Calculated properties

crystal & case & theory & remark & stable net charge throughout the forbidden gap of the 4H polytype of SiC [e] \\
\hline
Si vacancy with added 4 H near the interface of SiO2 on 4H-SiC(11-20) & interface 1, depth 2.3 Å on the 4H-SiC side & DFT-r2SCAN & one site in one model; shallow levels aren't counted & 0.00 \\